DFT results

crystal & symmetry & method & result \\
\hline
CuAgSr2Se2F2 & P-4m2 & r2SCAN & m*_DOS (electrons) 0.30 m₀; CB effective density of states at room temperature 4.2e+18 cm⁻³; spacing of the two lowest CBs 1.59 eV; effective mass of holes 1.1 m₀; valence band DOS mass 4.0 m₀; 300 K effective density of valence-band states N_V 2e+20 cm⁻³ \\
C9H10N4O2 & P-1 & r2SCAN+rVV10 & volume 9.2 Å³ per atom \\